First-principles data

1. monoclinic Hg3SeTe2 (space group Cm): PET-MAD-S 1.6 (machine-learned potential) volume 33.6 Å³ per atom
2. Li10ZnAgCu2 (space group C2): GGA-PBEsol volume 15.1 Å³ per atom